Calculated properties

Sn2HfS4Se2 [Cm]; MGGAC; me*: 0.81 m_e
RhIr3CaSr [R-3m]; r²SCAN; computed electronic band gap: 0.0 eV
SnHf3O8 [P-4m2]; LDA (remark: doubtful: it includes the strain energy of another functional's geometry); formation energy from the elements: -3.4 eV atom⁻¹
NbFeSr2O6 [C2/m], uniaxial strain ε = +1.2% along [010]; r²SCAN (remark: not the ground state); computed electronic band gap: 1.0 eV [expt.: unstrained NbFeSr2O6 (cubic double perovskite, Fm-3m): band gap = 2.06 eV]